Calculated properties

Crystal	System	Functional	Remark	Result
Na(110)–C-terminated Ti3AlC(001) interface	-	r2SCAN+rVV10	-	ideal work of separation (W_sep) 1.15 J m-2; work of adhesion (capped at twice the metal surface energy) 0.53 J m-2; contact angle 0 degrees; metal–substrate distance 2.37 Å
film of Se(10-10) on cubic CdS(111)A	-	r2SCAN+rVV10 with HSE06 band edges	-	Ev(film) - Ev(substrate) 0.26 eV; Ec(film) - Ec(substrate) -0.28 eV
Ta5N6(10-10) deposited on Sr3SiO(010)	-	r2SCAN+rVV10	-	d_min (film–substrate) 1.87 Å; interface dipole 1.70 eV
Cmc21 BaZnF4(010) on P42/mnm TiO2(110)	-	r2SCAN+rVV10	-	separation work 0.48 J m-2; d_min (film–substrate) 2.12 Å; interface dipole -1.18 eV
interface of MgxZn1−xO (x = 0.1875) with ZnO, pseudomorphic on Mg0.1875Zn0.8125O(0001)	-	HSE06+SOC	-	Ec(second layer) - Ec(first layer) -0.269 eV; computed energy gap of the first layer 2.857 eV; computed energy gap of the second layer 2.472 eV
crystalline Hf3WC4 gate electrode on amorphous HfO2	-	r2SCAN	a learned potential made the glass	metal work function after separation from the dielectric 3.288 eV; W_sep (unrelaxed) 2.149 J m-2
Si substituting for Al or Ga at the AlN/GaN(0001) interface	2.85×10¹⁴ per cm²	HSE06	-	E_rel (Ga site, GaN interior, main interface site = 0) -0.23 eV; relative energy (substituting for Ga in atomic layer 3 of GaN, vs. main interface site) 0.00 eV; ΔE vs. main interface site (Ga site, GaN atomic layer 1) 0.12 eV; E_rel (Al site, AlN interior, main interface site = 0) 0.43 eV
Zr5Ge3 on top of AlGaAs2(110)	-	r2SCAN	-	interfacial energy 0.25 J m-2